With r2SCAN+rVV10, we obtain for the reaction Si-Si + CH3OH → Si-OCH3 + H-Si of one molecule with one Si-Si bond in amorphous Si40C44H60 (SiC:H, [H] = 42 at.%) (one typical site, d(Si–Si) = 2.38 Å, attacked Si bound to 3 C + 1 Si, leaving Si to 3 C + 1 Si, ∠(attacked–leaving–neighbor) = 97°, 109°, 115°) (remark: not checked against measurements; the glass is a bond-switching model) an energy of the molecule beside the bond before it reacts (relative to the free gas and the empty glass) of -0.66 eV. With rev-vdW-DF2//r2SCAN+rVV10, we obtain for BCl3 on GaN(0001) with F:top-Ga = 3:4 (0.95 intact molecules per nm²) (remark: not checked against measurements; the slab has an unscreened polarization field; a bond of the surface opens) an adsorption energy (negative if bound) of -1.56 eV.